[HSE06] monoclinic Al7BN8 [Cm], P_i defect, an ordered alloy, with the pure elements as reservoirs (remark: a lower state may be missing; not checked against measurements): formation energy with Fermi level in mid gap = 3.97 eV, most stable charge with Fermi level in mid gap = 3 e, formation energy with Fermi level at valence band top (charge +3) = -3.61 eV, formation energy with Fermi level at valence band top (charge +1) = 1.64 eV, formation energy with Fermi level at valence band top (charge 0) = 4.67 eV, formation energy with Fermi level at valence band top (charge -1) = 7.79 eV
[HSE06 ΔSCF on r2SCAN+rVV10 geometries] InGaZnO4 (amorphous, bare surface), surface Ga atom (bonded to 3 O, and to C of the adsorbate; 1.8 Å below the adsorbate-free surface's top heavy atom) beside intact adsorbed C2H4, coverage 0.86 per nm² (remark: its lab check passed, but had no case like this; one small patch, and a learned potential made the glass; its calibration, in a metal, may not carry over; a bond of the surface opens): core-level Ga 2p3/2 binding energy (from the vacuum level of the adsorbate-free surface, calibrated to one measured line) = 1122.76 eV